Simulation summary

The v_O–v_O pair in wurtzite ZnO was studied in DFT-r2SCAN (remark: v_O–v_O(+4) may not be converged), where its transition level (+4/+2) above E_v equals -0.18 eV.
Au in dilute solid solution in orthorhombic Zr3RuO in Cmcm was studied in DFT-r2SCAN (remark: it replaces Ru; with a chemical potential of -1.31 eV for the replaced atom), where its dissolution energy from the elemental solute equals -1.23 eV.